tetragonal-phase (P4mm) BaTiO₃(001) with RuO₂-terminated SrRuO₃(001) top and bottom contacts shorted together, 17 cation planes thick, ending in BaO, at -2% biaxial strain, cubic perovskite SrRuO3 strained to fit the film, abrupt single-domain model, at the interface that the polarization points away from / r2SCAN+rVV10 (remark: not checked against measurements) / number of contacts per unit area between film Ba and electrode Ru atoms: 26.5 per nm² / length of the shortest contact between barium in the film and ruthenium in the electrode: 3.44 angstrom / ⟨d⟩ of Ba(film)–Ru(electrode) contacts: 3.44 angstrom / number of contacts per unit area between film Ba and electrode Sr atoms: 6.6 per nm² / length of the shortest contact between barium in the film and strontium in the electrode: 4.09 angstrom / ⟨d⟩ of Ba(film)–Sr(electrode) contacts: 4.09 angstrom